Computed values

With r2SCAN, we obtain for HfZrB [P2/m] (-1.6% biaxial strain in the (001) plane) a density of states within about 0.4 eV of the Fermi level of 0.566 states/eV per atom, an energy relative to the unstrained cell of 8.795 meV/atom and a mean in-plane stress, positive in tension of -5.391 GPa.